Simulation summary

aluminum nitride (AlN) [No. 186], ordered alloy formed by replacing 1 out of every 8 Al atoms with Sn, WZ structure, P3m1 Al₇SnN₈ cell, charge state q = 0, (101̄0)[1̄21̄0] shear loading, other σij = 0 / HSE06 on r2SCAN geometries (remark: not checked against measurements; earlier instabilities weren't tested) / ideal shear strength (estimated at the r2SCAN peak strain): 17.4 GPa
gallium arsenide (GaAs) [No. 216], ordered alloy formed by replacing 1 out of every 4 Ga atoms with Al, neutral Ga₃AlAs₄ supercell, space group P4̄3m, (111)[112̄] shear, all other stress components relaxed / HSE06 on r2SCAN geometries (remark: not checked against measurements; another distortion may set in much earlier; earlier instabilities weren't tested) / ideal shear strength (estimated at the r2SCAN peak strain): 6.15 GPa